First-principles data

When the reaction Ru(CH2CHCHCH2)(PhEt)* → Ru(CH2CHCHCH)(PhEt)* + H* on Ru(0001) precovered with 0.6 PhEt per nm² (1.59 nm² cell, PhEt: ethylbenzene) is calculated with optB88-vdW//rev-vdW-DF2 (remark: the same calculation in rev-vdW-DF2 missed its lab check on clean surfaces' barriers), the TS energy vs. gas-phase reactant is -2.71 eV and the ETS(covered) − ETS(clean), both relative to the gas phase is 0.15 eV.